Calculated properties

According to r2SCAN+rVV10, AgBSe2 in P-1 has an elastic modulus c24 of -2.3 GPa, an elastic modulus c25 of 4.5 GPa, an elastic modulus c26 of 7.8 GPa, an elastic modulus c34 of 0.9 GPa, an elastic modulus c35 of -0.6 GPa and an elastic modulus c36 of -1.5 GPa.

At the r2SCAN level, tetragonal Zn2Rh5U in I4/mmm, No. 139 shows a real part of the dielectric constant at a wavelength of 633 nm of 8.3 and an imaginary dielectric function ε_2(633 nm) of 35.

At the r2SCAN level, monoclinic K4B10O19H4 in C2/c, No. 15 shows a number of electrons in occupied 3p states per K atom of 6.0, a normalized first moment of the occupied K 3p projected density of states about the VBM of -11.05 eV, a number of electrons in occupied 1s states per H atom of 0.4, a normalized first moment of the occupied H 1s projected density of states about the VBM of -6.39 eV, a number of electrons in occupied 2p states per B atom of 1.1 and a normalized first moment of the occupied B 2p projected density of states about the VBM of -5.03 eV.

According to r2SCAN, orthorhombic Co3Fe2Si in Cmmm, No. 65 has a (ρλ)_max (worst transport axis) of 17.3 ×10⁻¹⁶ Ω m² and a charge-current spin polarization P_j of 85 %.